DFT results

Rb2MgZnF6 (#225) by PET-MAD-S 1.6 (machine-learned potential) => polycrystalline P-wave velocity 5.440 km/s, polycrystalline transverse sound velocity 3.115 km/s, θD from the mean sound velocity 431.9 K
BaCuZn3 (#221), on the lattice of BaPtZn3 by MACE-MPA-0 (machine-learned potential) => polycrystalline P-wave velocity 3.204 km/s, polycrystalline transverse sound velocity 1.834 km/s, θD from the mean sound velocity 209.1 K
NaLaTa2O6 (Fm-3m) by MACE-MPA-0 (machine-learned potential) => polycrystalline P-wave velocity 6.032 km/s, polycrystalline transverse sound velocity 2.767 km/s, θD from the mean sound velocity 394.6 K
Ca2CoNi3 (#12) by r2SCAN => polycrystalline P-wave velocity 5.033 km/s, polycrystalline transverse sound velocity 2.609 km/s, θD from the mean sound velocity 349.6 K
Cu (Fm-3m) by MEAM (force field) => polycrystalline P-wave velocity 4.856 km/s, polycrystalline transverse sound velocity 2.399 km/s, θD from the mean sound velocity 352.3 K [lab value: longitudinal speed of sound 4.76 km/s (293 K, ultrasonic), transverse speed of sound 2325 m/s (293 K), Debye temperature 342 K (value at absolute zero)]
Cu3Mg (#221) by EAM (force field) => polycrystalline P-wave velocity 4.647 km/s, polycrystalline transverse sound velocity 1.970 km/s, θD from the mean sound velocity 270.0 K
Al5InNP3As2 (Pm) by r2SCAN => polycrystalline P-wave velocity 6.404 km/s, polycrystalline transverse sound velocity 3.462 km/s, θD from the mean sound velocity 423.1 K
Mn2Mo2Cr3Ru (#47) by PBEsol (remark: doubtful) => polycrystalline P-wave velocity 6.136 km/s, polycrystalline transverse sound velocity 3.424 km/s, θD from the mean sound velocity 486.4 K
SrPbGe2O6 (#225) by PBEsol => polycrystalline P-wave velocity 6.526 km/s, polycrystalline transverse sound velocity 3.864 km/s, θD from the mean sound velocity 569.8 K
VRu7 (#225) by r2SCAN => polycrystalline P-wave velocity 6.837 km/s, polycrystalline transverse sound velocity 3.830 km/s, θD from the mean sound velocity 532.9 K
FeTi2S4 (#227) by SevenNet-l3i5 (machine-learned potential) (remark: not the ground state) => polycrystalline P-wave velocity 5.640 km/s, polycrystalline transverse sound velocity 1.950 km/s, θD from the mean sound velocity 252.4 K
Co4Pt5Cd (P4/mmm) by PBEsol => polycrystalline P-wave velocity 4.730 km/s, polycrystalline transverse sound velocity 2.471 km/s, θD from the mean sound velocity 344.3 K
TiGa7 (Fm-3m), on the lattice of TiAl7 by SevenNet-l3i5 (machine-learned potential) => polycrystalline P-wave velocity 4.032 km/s, polycrystalline transverse sound velocity 1.328 km/s, θD from the mean sound velocity 178.0 K
CrGa12 (Im-3) by SevenNet-l3i5 (machine-learned potential) => polycrystalline P-wave velocity 3.284 km/s, polycrystalline transverse sound velocity 1.212 km/s, θD from the mean sound velocity 157.6 K
Mo3Fe (#223), on the lattice of V3Fe by PET-OMat-S (machine-learned potential) => polycrystalline P-wave velocity 7.886 km/s, polycrystalline transverse sound velocity 3.770 km/s, θD from the mean sound velocity 543.4 K
AgSnSb (#216) by r2SCAN => polycrystalline P-wave velocity 3.125 km/s, polycrystalline transverse sound velocity 0.941 km/s, θD from the mean sound velocity 107.4 K
Mn2Cd5Ga (Pbam) by PBEsol => polycrystalline P-wave velocity 3.722 km/s, polycrystalline transverse sound velocity 1.907 km/s, θD from the mean sound velocity 244.4 K
CaLaAuCd (#216), on the lattice of CaLaAuZn by PET-OMAD-S (machine-learned potential) => polycrystalline P-wave velocity 3.542 km/s, polycrystalline transverse sound velocity 1.720 km/s, θD from the mean sound velocity 198.3 K
V3CuN (#221), on the lattice of Co3CuN by PET-OMat-S (machine-learned potential) => polycrystalline P-wave velocity 8.207 km/s, polycrystalline transverse sound velocity 3.473 km/s, θD from the mean sound velocity 536.6 K
HfZr3Co4Fe4In4 (#215) by PBEsol => polycrystalline P-wave velocity 5.519 km/s, polycrystalline transverse sound velocity 3.047 km/s, θD from the mean sound velocity 413.2 K
ZrIn6 (#225) by PET-MAD-S 1.6 (machine-learned potential) => polycrystalline P-wave velocity 3.315 km/s, polycrystalline transverse sound velocity 1.770 km/s, θD from the mean sound velocity 200.8 K
BaTiSe3 (#221) by MACE-MPA-0 (machine-learned potential) => polycrystalline P-wave velocity 3.822 km/s, polycrystalline transverse sound velocity 1.976 km/s, θD from the mean sound velocity 222.6 K
W3Sn (Pm-3n) by PET-MAD-S 1.6 (machine-learned potential) => polycrystalline P-wave velocity 4.769 km/s, polycrystalline transverse sound velocity 2.693 km/s, θD from the mean sound velocity 348.8 K
ZnAg7 (Fm-3m) by SevenNet-0 (machine-learned potential) => polycrystalline P-wave velocity 3.329 km/s, polycrystalline transverse sound velocity 1.227 km/s, θD from the mean sound velocity 159.2 K